crystal; space group; functional; volume [Å³/atom]
Hf4Ta2O13; Ima2; HSE; 10.5
VRh6GaH2; Fm-3m, No. 225; r²SCAN; 11.4
ScThN3; P4/mbm, No. 127; r²SCAN; 13.3
MnCrF4; P-1, No. 2; r2SCAN+U; 13.0
Mg3CoO4; Pm-3m, No. 221; r²SCAN; 9.3
Cs2SrCl4; I4/mmm, No. 139; HSEsol; 38.2
Cs2WO3Te; Cmc21; r2SCAN+rVV10; 30.0
Lu2MgTiO6; Cm, No. 8; r2SCANh; 12.1